crystal	space group	case	functional	result	lab value
WTiHf<sub>2</sub>Si<sub>8</sub>	C222, no. 21	-	DFT (LDA)	theoretical band gap 0.00 eV	-
Nb<sub>2</sub>O<sub>5</sub> (010) surface	Pmmn, no. 59	6.5-Å-thick slab	DFT (r2SCAN)	ionization potential 6.08 eV	Nb2O5 (phase not stated): ionisation energy 7.79 eV
ZrHf<sub>2</sub>S<sub>3</sub>Se<sub>3</sub>	Cm, no. 8	freestanding sheet, 3L	PBE+D3(BJ)	mean distance to the nearest neighbour 2.579 Å; height between the outermost atoms 15.16 Å; mean spacing of the layers 5.956 Å	-
CdO (110) surface	F-43m, no. 216	10.7-Å-thick slab	DFT (LDA)	ionization potential 6.13 eV	-
α-quartz SiO<sub>2</sub> (0001) surface	-	9.1-Å-thick slab	PBE0@PBE	theoretical band gap 6.50 eV	bulk SiO2 (quartz, P3121): band gap 9.0 eV (approximate)
LaY3O4I4	I4mm	-	HSE06@PBE	theoretical band gap 4.47 eV	-
Hg<sub>10</sub>CdZnTe<sub>12</sub>	P1, no. 1	-	DFT-PBEsol	volume 29.6 Å³ per atom	-
ordered Hf<sub>0.5</sub>Zr<sub>0.5</sub>Cl<sub>4</sub>	P2, no. 3	-	PBE+D3(BJ)	highest zone-centre vibration of the computed cell 393.4 cm⁻¹; energy of mixing from HfCl4 and ZrCl4 in the P2/c structure -0.108 meV/atom	-
PbFCl-type SrFBr (100) surface	-	10.5-Å-thick slab	DFT-PBE	ionization potential 5.91 eV	-
ordered Cs<sub>0.75</sub>K<sub>0.25</sub>NaSe	P-43m, no. 215	-	PBEsol+D3	volume 36.5 Å³ per atom	-
cubic Rb<sub>2</sub>S (111) surface	-	4.5-Å-thick slab	HSE06@PBE	theoretical band gap 2.47 eV	-
ordered Hf<sub>0.5</sub>Ti<sub>0.5</sub>N	P4/mmm, no. 123	-	SCAN	density of states within about 0.4 eV of the Fermi level 0.390 states/eV per atom	-